Simulation summary

With LDA (VWN), we obtain for Ti₂InC MAX phase ([0001] axis strained uniaxially by -2.25%) a density of states within about 0.2 eV of the Fermi level of 0.319 states/eV per atom.

With PBEsol, we obtain for PtHg5 [Cmmm] a volume of 20.0 Å³ per atom.

Calculations on TlPbTeCl [R3m] with r2SCAN yield a lowest optical phonon at the zone centre (negative if imaginary) of 36.46 cm⁻¹.

With PBEsol, we obtain for Ag2 Ga2 Ge1 O6 [C2/m, No. 12] (at 3 GPa) a lowest optical phonon at the zone centre (negative if imaginary) of 66.71 cm⁻¹.